alpha-PbO2-type calcium dichloride was studied in HSE06, where its calculated bandgap equals 7.17 eV. In experiments on CaCl2 (Pnnm), the band gap is 10.5 eV (single crystal, XPS and quantum yield).